As2Ir2O7 in Fd-3m was studied in LDA, where its heat of formation equals -1.2 eV/atom.

Within HSE06, Ba2PtO2F2 in I4/mmm (remark: doubtful: it includes the strain energy of another functional's geometry) is found to have a heat of formation of -2.6 eV/atom.

Sc4GeTe3 in Cmmm (ordered Immm structure with 42% unlike-atom pairs) was studied in MACE-MPA-0 (machine-learned potential), where its heat of formation equals -1.1 eV/atom.

Within AM05, Sc2Fe4SiGeC2 in Amm2 (remark: doubtful: it includes the strain energy of another functional's geometry) is found to have a heat of formation of -0.5 eV/atom.

Within r²SCAN, Y2CoPt in P4/mmm is found to have a heat of formation of -0.7 eV/atom.

In3AsS3 in P2_1/m was studied in WC (remark: doubtful: it includes the strain energy of another functional's geometry), where its heat of formation equals -0.4 eV/atom.

C10H8N2O2S in P-1 was studied in SevenNet-l3i5+D3(BJ) (machine-learned potential), where its heat of formation equals -0.1 eV/atom.

Ir3Pt9Al4 in Amm2 was studied in LDA (remark: doubtful: it includes the strain energy of another functional's geometry), where its heat of formation equals -0.6 eV/atom.

GeBi2Te4 in R-3m was studied in SCAN+rVV10 (remark: doubtful: it includes the strain energy of another functional's geometry), where its heat of formation equals -0.1 eV/atom. As measured, it has a formation enthalpy of -114 kJ/mol.

Within LDA, Hf2NbAl in Cmcm (remark: doubtful: it includes the strain energy of another functional's geometry) is found to have a heat of formation of -0.2 eV/atom.

Within MS-PBEl, HfTa3V4 in Cmmm (remark: doubtful: it includes the strain energy of another functional's geometry) is found to have a heat of formation of 0.1 eV/atom.

LaCoIn4 in Cmcm was studied in r²SCAN, where its heat of formation equals -0.4 eV/atom.